We ran LC-ωPBE on wolframite-type MnMoO4 (P2/c) (-1.5% biaxial strain in the (001) plane) and found that its net magnetic moment is 0.83 μB per atom.